First-principles data

## tetragonal Ag2 B1 In1 S4 [I-4]
GW (G0W0@r²SCAN) results
theoretical band-gap energy: 2.1 eV

## triclinic In2 P2 S2 Se1 Te5 [P1], +1% strain along the [010] axis, no transverse cell relaxation
HSE results
theoretical band-gap energy: 1.5 eV

## trigonal Ca1 Ge2 Y1 Zn2 [P-3m1]
GGA-PBEsol results
theoretical band-gap energy: 0.0 eV

## InGaP2 [R-3m]
HISS results
theoretical band-gap energy: 1.0 eV
measured: InGaP2 (phase not stated): band gap 1.86 eV (lattice-matched to GaAs; varies with ordering)

## cubic Ru1 Te1 Ti1 [F-43m], lattice fixed to that of ZrRuTe
AM05 results
theoretical band-gap energy: 0.6 eV

## tetragonal Hg1 Pb1 Se2 [P-4m2]
M11 results
theoretical band-gap energy: 4.6 eV

## orthorhombic Ir2 O8 Ta1 V1 [Immm], (001) plane strained biaxially by +0.5%
GGA-PBEsol results
theoretical band-gap energy: 0.0 eV

## trigonal Cu3 Sc2 Zn1 [P-3m1], lattice fixed to that of Sc2Ir3Zn
HISS+SOC results
theoretical band-gap energy: 0.0 eV

## cubic Fe1 Ge1 Rh1 Ru1 [F-43m]
HISS results
theoretical band-gap energy: 0.0 eV

## monoclinic yttrium sesquiselenide [C2/m], +3% biaxial strain in (001), no Poisson relaxation
mBJ results
theoretical band-gap energy: 2.0 eV

## rhombohedral Bi2 S1 Sn2 Te4 [R3m]
MN15 results
theoretical band-gap energy: 1.6 eV

## chair graphane (CH)
MN12-SX results
theoretical band-gap energy: 4.4 eV